Formula & Functional & Shortest Au-Au distance [Å] \\
\hline
the Σ3 (110) twist grain boundary in fcc Au & r2SCAN & 2.74 \\